Simulation summary

Al3 Ir1 in P6$_{3}$/mmc, No. 194, freestanding 1.16 nm thick membrane with (0001) surface orientation, made, thickness 9 atomic layers, aluminum outermost on each face, cut 1.32 Å above the subsurface Al/Ir layer, 300 K, current flow in the [11$\bar{2}$0] direction, resolved by atomic-sphere projection / r2SCAN meta-GGA (remark: magnetic here, unlike the bulk, perhaps spuriously) / fraction of the ballistic conductance carried by layer 1 from the top (Al): 7.6 % / proportion of the total ballistic conductance G$_{bal}$ on the Al and Ir atoms of plane 2 from the top: 30.6 % / fraction of the ballistic conductance carried by layer 3 from the top (Al): 2.4 % / fraction of the ballistic conductance carried by layer 4 from the top (Al): 1.5 % / proportion of the total ballistic conductance G$_{bal}$ on the Al and Ir atoms of plane 5 from the top: 16.0 %
In1 P1 in F$\bar{4}$3m, No. 216, ordered alloy with magnesium at a site fraction x = 1/8 on the indium sublattice, electrically neutral F$\bar{4}$3m cell of In$_{7}$MgP$_{8}$, shear loading along [11$\bar{2}$] on (111), fully relaxed apart from the imposed shear / r2SCAN meta-GGA / true shear stress at a shear strain of 38.5%: 3.97 GPa / true shear stress at a shear strain of 40.2%: 3.91 GPa / true shear stress at a shear strain of 42%: 3.80 GPa
α-quartz SiO2(0001) with 9.7 geminal silanols per nm², etch step (*O)2SiF(OH) + HF(g) + NH3(g) → (*O)SiF2(OH) + *OH + NH3(g) (HF breaking the Si-O back bond, with NH3 as the proton's relay), 1.44 nm² cell / transition-state theory on rev-vdW-DF2//r²SCAN+rVV10 (remark: r2SCAN+rVV10 missed its lab check on barriers) / log10 of the first-order rate constant in s⁻¹ for reaction of the adsorbed reactant at 25 °C: -8.9 / log10 of the first-order rate constant in s⁻¹ for reaction of the adsorbed reactant at 250 °C: 0.3 / log10 of the first-order rate constant in s⁻¹ for reaction of the adsorbed reactant at 600 °C: 5.3
amorphous In-Ga-Zn-O (In:Ga:Zn = 3:1:1), O atom (bonded to 3 In; to 4 In without the defect; 2.45 Å from the defect) at interstitial H (charge +1; as a hydroxyl; nearest metals In at 2.6 Å, In at 2.6 Å, In at 2.6 Å, Ga at 2.7 Å and In at 2.8 Å) / HSE06 on r²SCAN geometries (remark: such values missed their lab check; a learned potential made the glass; includes a lasting rearrangement of the glass) / ¹⁷O quadrupolar coupling constant C_Q: 4.34 MHz
interstitially incorporated Co in amorphous GeSe, in charge state +1, E$_{F}$ = (E$_{VBM}$ + E$_{CBM}$)/2, averaged over the most favourable site per cell / r2SCAN meta-GGA (remark: not checked against measurements; a learned potential made the glass; charge or spin leaves the guest in some cells) / insertion energy relative to bulk Co: 0.02 eV / E$_{sol}$ vs. isolated Co atom: -4.61 eV
Bi_6 cluster on the bare buckled-dimer Si(100) surface in its p(2×2) cell, lowest-energy geometry found, no chemical reaction with the support / r²SCAN+rVV10 (remark: this method missed its lab check) / binding energy per atom relative to isolated adatoms (positive = bound): 0.54 eV / single-atom removal energy, referenced to an isolated adatom on the surface: 0.99 eV / cohesive energy per atom of the adsorbed cluster, including its bonding to the surface, vs. free atoms (positive = bound): 3.27 eV / energy cost of dividing into two surface-bound clusters with 4 and 2 atoms: -0.23 eV / energy cost of dividing into two surface-bound clusters with 3 and 3 atoms: 0.14 eV
cleavage of the Si–O bond in the Al silicate model cluster Si(OH)$_{3}$-OAl(OH)$_{2}$(H$_{2}$O) by aqueous HF, 3 added explicit waters, c(etchant) = 1 mol/L, along the associative path / PBE0-D3(BJ)/SMD//B3LYP-D4 (remark: this method missed its lab check; the change with temperature is unreliable; the metal has fewer neighbors than in many solids, so may react far more easily than its film; the metal may hold too few waters; forms with a further bridge, which can be much lower, were left out) / per-bond log10 TST rate (rate in s⁻¹) for 1 M etchant at T = 80 °C: 4.4
amorphous In-Ga-Zn-O (In:Ga:Zn = 2:3:1), Ga atom (bonded to 4 O; 3.29 Å from the defect) at an O vacancy (charge +2; the missing O was bonded to 2 In and 2 Ga; nearest metals Ga at 2.2 Å, In at 2.4 Å, In at 2.5 Å, Ga at 3.0 Å and Ga at 3.3 Å) / LAK on r²SCAN geometries (remark: such values missed their lab check; a learned potential made the glass) / ⁷¹Ga quadrupole coupling constant (C_Q): 21.6 MHz